- Mg₂HfO₄ in C2/m, Mn dopant on a Hf site: r2SCAN with HSE06 band edges (remark: further charges may be stable) emission width at 300 K (hole capture at charge -1) 0.70 eV
- Al₂Ge₂O₇ in C2/c, O interstitial: r2SCAN with HSE06 band edges transition level above valence band (+2/+1) 0.65 eV, transition level below conduction band (+2/+1) 4.97 eV
- NiIrTe₆ in R-3, Mössbauer signal from 193Ir nuclei: DFT-r2SCAN quadrupole splitting (Ir) -0.34 mm/s, field gradient Vzz (Ir) -2.21 ×10²¹ V/m², field gradient's asymmetry (Ir) 0.00
- PtIn6Ge2O9 in Fm-3m, Al on Ge's site, in the growth that favours it most: r2SCAN with HSE06 band edges (remark: further charges may be stable) formation energy with Fermi level at valence band top (charge -1) 1.62 eV
- CrZnAl₂ in I-4m2: r2SCAN + SOC magnetic anisotropy constant -0.10 MJ/m³, magnetic anisotropy energy -0.038 meV per magnetic atom
- Ba3BiHf2O9 in P-3m1: DFT-r2SCAN electron density of states mass 16 m_e, effective density of conduction states at 300 K 1.6e+21 per cm³, distance to the next conduction band of its spin 2.91 eV, hole mass 7.1 m_e, hole density of states mass 11 m_e, effective density of valence states at 300 K 9.3e+20 per cm³
- C₁₃H₉NO₆ in P-1: r2SCAN+rVV10 shifted to the HSE06 gap Abbe number 5.5
- Zn2TeSe in Cm: r2SCAN+rVV10 rms displacement along one axis at 298 K (Zn) 0.119 Å, rms displacement along one axis at 298 K (Te) 0.103 Å, rms displacement along one axis at 298 K (Se) 0.102 Å
- Ca₂Au₆Sn in P-3m1, Mössbauer signal from 197Au nuclei: DFT-r2SCAN quadrupole splitting (Au) -0.98 mm/s, field gradient Vzz (Au) -9.27 ×10²¹ V/m², field gradient's asymmetry (Au) 0.10
- CaLa₂IrO₆ in P2₁/c, Mössbauer signal from 193Ir nuclei: DFT-r2SCAN quadrupole splitting (Ir) -5.19 mm/s, field gradient Vzz (Ir) -33.4 ×10²¹ V/m², field gradient's asymmetry (Ir) 0.18
- CrFeRuGa in Imm2: DFT-r2SCAN states at the Fermi level per eV per atom of its element (Cr 3d) 0.85, states at the Fermi level per eV per atom of its element (Fe 3d) 0.89, states at the Fermi level per eV per atom of its element (Ru 4d) 0.55, states at the Fermi level per eV per atom of its element (Ga 4s) 0.062, states at the Fermi level per eV per atom of its element (Ga 4p) 0.22
- BaAg2O2 in I41/amd, F on O's site, in equilibrium with the phases into which the crystal would decompose: r2SCAN with HSE06 band edges formation energy with Fermi level at valence band top (charge +1) 0.56 eV